[PBEsol] AsGa2InP2(100) slab [Imm2], 8.1 Å film: ionization potential = 5.17 eV
[revPBE] HfSiSe (hafnium silicon selenide) [P4/nmm], (100) slab, 7.1 Å film: ionization potential = 5.01 eV
[PBE] Se4SnTi(110) slab [Imma], 5.3 Å film: ionization potential = 5.62 eV
[rSCAN] wurtzite gallium phosphide(11-20) slab [P63mc], 5.7 Å film: ionization potential = 5.97 eV [experiment: GaP (F-43m): ionisation energy = 6.01 eV]
[PBE0@PBE] GeO4Sn(010) slab [P21/c], 7.0 Å film: ionization potential = 9.74 eV
[HSE06@PBE] BiNaSe2(11-20) slab [R3m], 7.4 Å film: ionization potential = 5.59 eV
[LDA] Mo2SSe3 [Pmn21], 2D slab, 1 layer (remark: doubtful): ionization potential = 5.89 eV
[PBE+D3(BJ)] SSeSi [P3m1], 2D slab, 2 layers (remark: doubtful): ionization potential = 5.91 eV